| crystal | system | functional | shortest distance from the molecule's Cl to the surface's Ir [Å] | shortest distance from the molecule's Mo to the surface's Ir [Å] | height of the precursor's Mo above the undisturbed layer's top heavy atom [Å] | net Bader charge of the adsorbed molecule [e] |
|---|---|---|---|---|---|---|
| bare Ir(111) | MoCl5 adsorbed on a full inhibitor layer of aniline (bound by aniline → aniline*; 1.3 per nm²), 1.59 nm² cell | r2SCAN+rVV10 | 2.44 | 2.32 | 0.3 | -1.00 |